MACE-MPA-0 (machine-learned potential) run on Cs5Rb6NaO12 (Pmm2) (remark: doubtful: the cell and its end members may not have kept one structure) finished: formation energy referenced to the Pmmn phases of CsRbO2 and RbNaO2 = 10.87 meV per atom